Simulation summary

Sr2UO4 (Pbam) | r2SCAN+U | distance to the convex hull 0.0 meV/atom | ρ 6.88 g cm⁻³